First-principles data

HfO2 (Pca21), C on O's site, charge -1, spin 1/2, on the O site with 4 Hf at a mean 2.18 Å, about C1 symmetry, nucleus: Hf with 6 O at 2.05 to 2.26 Å and 1 C at 2.13 Å, 2.13 Å from the atom with the most spin by HSE06 (remark: the electron may be partly the host's own; the isotropic part lacks core polarization) → isotropic component of the ¹⁷⁷Hf hyperfine tensor 6.74 MHz, ¹⁷⁷Hf anisotropic hyperfine parameter b (A∥ = a + 2b) 2.71 MHz